Computed values

We ran DFT (PBEsol) on MgHg3SSe2Te in Cm (+1.2% biaxial strain in the (100) plane) and found that its energy relative to the unstrained structure is 2.044 meV atom⁻¹ and its average of the two in-plane principal stresses (tension taken as positive) is 0.955 GPa.

We ran HSE06 hybrid DFT on Cu3Y2AlO6 in C2/m and found that its Al–neighbour distance averaged over the 6 closest atoms is 1.953 Å and its Y–neighbour distance averaged over the 6 closest atoms is 2.266 Å.